At the DFT (r2SCAN) level, Ga4IrCo3 (I4/mmm) shows a reflectivity for light of wavelength 450 nm of 42 %, a reflectivity for light of wavelength 550 nm of 48 %, a reflectivity for light of wavelength 633 nm of 51 % and a reflectivity for light of wavelength 650 nm of 51 %. At the DFT (r2SCAN) level, LaMg2Ag (Cmcm) shows a reflectivity for light of wavelength 450 nm of 68 %, a reflectivity for light of wavelength 550 nm of 69 %, a reflectivity for light of wavelength 633 nm of 69 % and a reflectivity for light of wavelength 650 nm of 69 %. At the DFT (r2SCAN) level, Zn8AuAg4 (Pmm2) shows a reflectivity for light of wavelength 450 nm of 76 %, a reflectivity for light of wavelength 550 nm of 75 %, a reflectivity for light of wavelength 633 nm of 73 % and a reflectivity for light of wavelength 650 nm of 72 %. According to DFT (r2SCAN), PdCu2Ge (Fmmm) has a reflectivity for light of wavelength 450 nm of 47 %, a reflectivity for light of wavelength 550 nm of 58 %, a reflectivity for light of wavelength 633 nm of 65 % and a reflectivity for light of wavelength 650 nm of 66 %. According to DFT (r2SCAN), Sc7In (Fm-3m) has a reflectivity for light of wavelength 450 nm of 42 %, a reflectivity for light of wavelength 550 nm of 50 %, a reflectivity for light of wavelength 633 nm of 60 % and a reflectivity for light of wavelength 650 nm of 62 %. At the DFT (r2SCAN) level, LaRh4Ge6 (I-42m) shows a reflectivity for light of wavelength 450 nm of 50 %, a reflectivity for light of wavelength 550 nm of 52 %, a reflectivity for light of wavelength 633 nm of 50 % and a reflectivity for light of wavelength 650 nm of 50 %. At the DFT (r2SCAN) level, AlGa3Pt2Sc2 (Cm) shows a reflectivity for light of wavelength 450 nm of 49 %, a reflectivity for light of wavelength 550 nm of 52 %, a reflectivity for light of wavelength 633 nm of 56 % and a reflectivity for light of wavelength 650 nm of 56 %. At the r²SCAN+rVV10 level, La2PBr2 (P-3m1) shows a reflectivity for light of wavelength 450 nm of 22 %, a reflectivity for light of wavelength 550 nm of 13 %, a reflectivity for light of wavelength 633 nm of 18 % and a reflectivity for light of wavelength 650 nm of 18 %. At the DFT (r2SCAN) level, IrMo2Ta3 (Cmmm) shows a reflectivity for light of wavelength 450 nm of 58 %, a reflectivity for light of wavelength 550 nm of 64 %, a reflectivity for light of wavelength 633 nm of 62 % and a reflectivity for light of wavelength 650 nm of 62 %. At the DFT (r2SCAN) level, MgPd2Ag6 (C2/m) shows a reflectivity for light of wavelength 450 nm of 53 %, a reflectivity for light of wavelength 550 nm of 60 %, a reflectivity for light of wavelength 633 nm of 73 % and a reflectivity for light of wavelength 650 nm of 76 %. At the DFT (r2SCAN) level, Ga4Ta2Hf (I4/mmm) shows a reflectivity for light of wavelength 450 nm of 49 %, a reflectivity for light of wavelength 550 nm of 47 %, a reflectivity for light of wavelength 633 nm of 53 % and a reflectivity for light of wavelength 650 nm of 53 %. At the DFT (r2SCAN) level, SnTa3B2 (P63/mmc) shows a reflectivity for light of wavelength 450 nm of 47 %, a reflectivity for light of wavelength 550 nm of 50 %, a reflectivity for light of wavelength 633 nm of 51 % and a reflectivity for light of wavelength 650 nm of 51 %. At the DFT (r2SCAN) level, BiSn2In3 (P21/m) shows a reflectivity for light of wavelength 450 nm of 84 %, a reflectivity for light of wavelength 550 nm of 81 %, a reflectivity for light of wavelength 633 nm of 80 % and a reflectivity for light of wavelength 650 nm of 80 %. At the DFT (r2SCAN) level, Ru12Y2Si7 (P-6) shows a reflectivity for light of wavelength 450 nm of 53 %, a reflectivity for light of wavelength 550 nm of 56 %, a reflectivity for light of wavelength 633 nm of 56 % and a reflectivity for light of wavelength 650 nm of 56 %. According to DFT (r2SCAN), SnPt2Sb (Pmma) has a reflectivity for light of wavelength 450 nm of 54 %, a reflectivity for light of wavelength 550 nm of 64 %, a reflectivity for light of wavelength 633 nm of 65 % and a reflectivity for light of wavelength 650 nm of 65 %. According to DFT (r2SCAN), CuNdSb2 (P4/nmm) has a reflectivity for light of wavelength 450 nm of 47 %, a reflectivity for light of wavelength 550 nm of 47 %, a reflectivity for light of wavelength 633 nm of 49 % and a reflectivity for light of wavelength 650 nm of 49 %.